Computed values

According to rev-vdW-DF2//r²SCAN+rVV10, the reaction HCl(g) → HCl(surface, split or whole) on monoclinic HfO2(-111) bearing 2.3 terminal and 2.3 bridging OH groups per nm², after uptake of 6.1 HCl per nm² (1.31 nm² surface cell) (remark: not checked against measurements) has a mean ΔE_rxn from zero up to this coverage of -1.17 eV and a mean energy change of the reaction on going from 4.6 nm⁻² to this coverage of -0.43 eV.